Within CCSD(T)//ωB97X-D3(BJ), the gas-phase dissociative electron attachment e⁻ + 4-MeOC6H4NH2 → C7H7O⁻ (SMILES COc1cc[c]cc1) + NH2 (parent molecule: 4-methoxyaniline) (remark: not checked against measurements) is found to have a minimum energy thermochemically required for the reaction at 0 K of 3.25 eV.
Within CCSD(T)//ωB97X-D3(BJ), the ionizing collision of an electron with a free NbCl5(OH2) molecule producing NbCl4(OH2) + Cl⁺ + 2e (remark: not checked against measurements) is found to have a minimum energy thermochemically required for the reaction at 0 K of 15.78 eV.
the gas-phase dissociative ionization e⁻ + Co(CO)(NO)(PMe3) → Co(CO)(NO)⁺ + PMe3 + 2 e⁻ was studied in ωB97M-V//ωB97X-D3(BJ) (remark: not checked against measurements; spin-contaminated), where its minimum energy thermochemically required for the reaction at 0 K equals 8.73 eV.
the gas-phase dissociative ionization e⁻ + LaEt2(OH) → LaEt(OH)⁺ (rearranged) + C2H5 + 2 e⁻ was studied in r2SCAN-D4//ωB97X-D3(BJ) (remark: not checked against measurements), where its minimum energy thermochemically required for the reaction at 0 K equals 7.08 eV.
the gas-phase ion-pair formation e⁻ + ZrF3(NMe2) → ZrF3⁻ + NMe2⁺ (rearranged) + e⁻ was studied in r2SCAN-D4//ωB97X-D3(BJ) (remark: not checked against measurements), where its minimum energy thermochemically required for the reaction at 0 K equals 8.84 eV.
Within PBE0-D3(BJ)//ωB97X-D3(BJ), the gas-phase dissociative ionization e⁻ + Co(CO)(NO)(PMe3) → Co(NO)(PMe3) + CO⁺ + 2 e⁻ (remark: not checked against measurements) is found to have a minimum energy thermochemically required for the reaction at 0 K of 15.64 eV.
the gas-phase dissociative electron attachment e⁻ + BMe2Ph → BMePh + CH3⁻ was studied in B2GP-PLYP-D3(BJ)//ωB97X-D3(BJ) (remark: not checked against measurements), where its minimum energy thermochemically required for the reaction at 0 K equals 4.38 eV.
the gas-phase dissociative ionization e⁻ + ScEt2(NH2) → ScEt(NH2)⁺ (rearranged) + C2H5 + 2 e⁻ was studied in r2SCAN-D4//ωB97X-D3(BJ) (remark: not checked against measurements), where its minimum energy thermochemically required for the reaction at 0 K equals 8.09 eV.